First-principles data

We ran r2SCAN+rVV10 on (CO2)(TeF6) in P-1 and found that its volume is 14 Å³ per atom.
When Zr2Te7 in P-31m is calculated with r2SCAN+rVV10, the exfoliation energy is 19.3 meV/Å² and the exfoliation energy without the dispersion term is 4.8 meV/Å².